Simulation summary

Formula, Symmetry, System, Functional, ¹³C hyperfine tensor eigenvalue with the smallest absolute value [MHz], Intermediate-magnitude principal value of the ¹³C hyperfine tensor [MHz], Largest-magnitude principal value of the ¹³C hyperfine tensor [MHz], Core contribution to A_iso(¹³C) [MHz]
4H-SiC, P63mc, "interstitial W, 4H polytype, charge +3, spin 1/2, about Cs symmetry, nucleus: C with 3 Si at 1.87 to 1.97 Å and 1 W at 1.98 Å, 1.98 Å from the atom with the most spin", HSE06, -11.7, -17.0, 25.6, -12.5